Calculated properties

Formula  Method  Remark  Result
homogeneous gas reaction in which CuCl and AlH(CH₃)₂ swap ligands to yield CuH and Al(CH₃)₂Cl  PW6B95-D3(BJ)//ωB97X-D3(BJ)  not checked against measurements  298 K enthalpy of the transition structure for elementary step 1 of 2 on the singlet PES relative to infinitely separated reactants -135.9 kJ/mol
homogeneous gas reaction in which InF₃ and BH₃ swap ligands to yield InHF₂ and BH₂F  PBE0-D3(BJ)//ωB97X-D3(BJ)  not checked against measurements  298 K enthalpy of the transition structure for elementary step 2 of 2 on the singlet PES relative to infinitely separated reactants -136.5 kJ/mol
gas-phase protolysis Ru(CH3)Cp(CO)2 + HCl → RuCpCl(CO)2 + CH4  r2SCAN-D4//ωB97X-D3(BJ)  the same calculation in ωB97M-V missed its lab check on activation energies; one step's saddle wasn't found in DFT  298 K enthalpy of the transition structure for elementary step 1 of 2 on the singlet PES relative to infinitely separated reactants 78.2 kJ/mol
formation of MoH₂Br₄ from MoBr₄ and H₂ by gas-phase oxidative addition  PBE0-D3(BJ)//ωB97X-D3(BJ)  the same calculation in ωB97M-V missed its lab check on activation energies; part of the path wasn't followed, so the barrier may be higher  enthalpy barrier at 298 K for the singlet channel relative to the free reactants 164.6 kJ/mol